ZrO2 (polar orthorhombic Pca2₁) doped with Mg on 3.12% of the cation sublattice and charge-balanced by vacancies on 1.56% of O sites (Zr31MgO63 SQS (one configuration), (111) film strained biaxially by +2%, collective polarization reversal, o-t-o path) was studied in DFT-LDA (remark: not checked against measurements), where its activation barrier for ferroelectric switching equals 16.4 meV per formula unit, its total energy change on polarization reversal with the dopant configuration frozen equals 4.7 meV per formula unit and its half of the polarisation reversal 2P_s along the c-axis equals 46.0 μC/cm2.
C on Si's site next to O on C's site in 3C-SiC (F-43m) (in its lowest form at each charge) was studied in HSE06 hybrid DFT (remark: not checked against measurements), where its minimum eigenvalue of the elastic dipole tensor P(q = +2), electron chemical potential at the VBM (positive for a defect that expands the host) equals -21.4 eV, its middle principal elastic dipole moment at charge +2, Fermi level at VBM (sign convention: positive expands the crystal) equals -21.4 eV and its largest eigenvalue of the defect force-dipole tensor at charge +2, with the Fermi level at the valence band edge (positive when the defect expands the lattice) equals 4.4 eV.
CH3C(O)CHO(ads) → CH3C(O)CO(ads) + H(ads) on the Cu(111) surface was studied in optB88-vdW//rev-vdW-DF2 (remark: the same calculation in rev-vdW-DF2 missed its lab check), where its activation energy (Ea) relative to the adsorbed reactant state equals 1.12 eV and its apparent activation barrier, referenced to the gas-phase reactant equals -0.05 eV.
the Mo + Pd system (two neutral atoms in free space) (lowest state found, referenced to the free atoms) was studied in scalar-relativistic r2SCAN (remark: not checked against measurements), where its V(r = 2.2 Å) equals -1.436 eV.
Within transition-state theory on HSE06-D3(BJ)//r2SCAN+rVV10, the reaction Hacac → acac* + H* (by O-H scission, opening one of the surface's Si-O bonds; Hacac = acetylacetone (enol)) on OH-terminated amorphous SiO2 (4.1 OH nm⁻²) (surface cell area 1.45 nm², p = 10 Pa) (remark: r2SCAN+rVV10 missed its lab check on sticking probabilities; one patch of a glass that a learned potential made; the slab has a lower form; with estimated vibrations) is found to have an Arrhenius activation energy for reaction from the adsorbed state (250 °C) of 1.35 eV, a log10 of the surface reaction rate constant relative to the adsorbed state, k in s⁻¹, T = 250 °C of -1.0, a log10 kr (reverse reaction, kr in s⁻¹) at 250 °C of 1.6 and a log10 of the forward turnover frequency in s⁻¹ at 250 °C, neglecting the reverse reaction of -4.2.
BBr3 + SiCl3 → BBr2 + SiBrCl3 (abstraction, gas phase) was studied in r2SCAN-D4//ωB97X-D3(BJ) (remark: the same calculation in ωB97M-V missed its lab check on activation energies), where its activation enthalpy ΔH‡ at 298 K for the doublet pathway from isolated reactants equals 36.7 kJ/mol.
CCHCHCHCCH2CH2CO(ads) → CCHCHCHCCHCH2CO(ads) + H(ads) on the Rh(211) surface was studied in harmonic transition-state theory on optB88-vdW//rev-vdW-DF2 (remark: the same calculation in rev-vdW-DF2 missed its lab check on barriers), where its log10(kf/s⁻¹) at 200 °C equals 7.9, its log10(kf/s⁻¹) at 300 °C equals 8.7, its log10(kf/s⁻¹) at 400 °C equals 9.3 and its base-10 logarithm of the per-site reverse rate constant in s⁻¹ at 300 °C and unit coverages equals 5.0.
A Ge_i center in germanium-I (at the measured lattice, charge +1, spin 1/2, about Cs symmetry, nucleus: Ge with 4 Ge at 2.44 to 2.46 Å, 3.39 Å from the atom with the most spin, mean of 2 alike) was studied in HSE06 hybrid DFT (remark: this charge is never the stable one; the isotropic part lacks core polarization), where its isotropic ⁷³Ge hyperfine constant equals -9.74 MHz and its anisotropic ⁷³Ge hyperfine coupling constant b (A∥ = a + 2b) equals -0.33 MHz.
Within r2SCAN+rVV10, the band of the O-H stretch of OH bonded to two Al (the higher in wavenumber of 2 such; 3 modes per cell) at the reacting site before the step O-H* + SiMe3(NMe2) → O-SiMe3* + HNMe2 on hydroxylated α-Al2O3(0001), with 15.3 bridging OH per nm² (1.4 nm² cell) (remark: not checked against measurements) is found to have an IR intensity per cell with the field normal to the surface of 36 km/mol.
Within LAK on r2SCAN geometries, amorphous Ga2O3 (a-Ga2O3) (non-defective) (remark: such values missed their lab check; a learned potential made the glass) is found to have a mean absolute ¹⁷O quadrupolar coupling constant C_Q averaged over 4 quenched samples of 4.77 MHz, a mean absolute ¹⁷O quadrupolar coupling constant C_Q (minimum of 4 quenched samples) of 4.68 MHz, a ¹⁷O ⟨abs(C_Q)⟩ (max over 4 quenched cells) of 4.88 MHz, a scatter (1σ) of the mean size of the quadrupole coupling C_Q of ¹⁷O (over 4 quenched samples) of 0.08 MHz, a mean size of the quadrupole coupling C_Q of ⁷¹Ga (mean over 4 quenched samples) of 16.5 MHz and a mean size of the quadrupole coupling C_Q of ⁷¹Ga (lowest of 4 quenched samples) of 16.1 MHz.
Within RPBE on rescaled r2SCAN geometries, a free-standing 3.09 nm thick (10-10) film of Os (P63/mmc) (26 atomic layers, both faces Os-terminated and cut 0.79 Å above the next layer) (remark: functionals differ widely on its moments) is found to have a largest local magnetic moment on any atom of 0.15 μB, a lowest site magnetic moment (largest moment taken as positive) of -0.01 μB and a net magnetic moment per 26-atom cell (sum of atomic moments) of 0.30 μB.
Within rev-vdW-DF2, SiF2N(CH3)2 adsorbed on Si-terminated MnP-type RhSi(011) (axes b < a < c) is found to have a shortest N–Si bond length between adsorbate and surface of 1.95 Å, a shortest Si–Rh bond length between adsorbate and surface of 2.28 Å, a shortest Si(adsorbate)–Si(surface) bond length of 2.76 Å, a d_C–N of the adsorbed species of 1.49 Å, a d_N–Si of the adsorbed species of 1.89 Å and a d_Si–F of the adsorbed species of 1.62 Å.
Within ωB97M-V/SMD//B3LYP-D4, the first intermediate in the aqueous cleavage of the Zr-O bond of Zr(OH)3-OSi(OH)3 (a cluster model of a silicate of Zr) by H2O2 (keeping its O-O bond) (3 further explicit waters, etchant at 1 mol/L, a path on which the metal first binds the new group; at this point: with the bond whole and a new group other than water on the metal) is found to have a Zr–O(leaving group) Wiberg bond index of 0.70, an IAO-derived charge of the zirconium center of 1.74 e and a leaving O atom charge (IAO) of -0.98 e.
Within r2SCAN+rVV10, the reaction [C4H9S]* + MoCl5 → Cl* + [C4H9S]MoCl4 at a full inhibitor layer of butanethiol (bound by BuSH → C4H9S* + ½ H2; 5.7 per nm²) on clean Ru(0001) (slab cell with a surface area of 1.57 nm²) is found to have a Mo–S distance between the reacting atoms in the transition state of 3.02 Å, a Mo–Cl distance between the reacting atoms in the transition state of 2.41 Å and a Cl–Ru distance between the reacting atoms in the transition state of 3.78 Å.
Mo migration by the interstitial mechanism in TaC (Fm-3m) was studied in RPBE on r2SCAN geometries (remark: not checked against measurements), where its Em (3D) equals 0.52 eV and its solution energy at the highest saddle point, relative to bulk Mo equals 10.91 eV.
Within HSE06 hybrid DFT, free-standing hexagonal BN monolayer with one N atom replaced by Cl (remark: depends on the cell's size; not checked against measurements) is found to have a formation energy when neutral (from Cl2 gas and N2 gas) of 4.73 eV.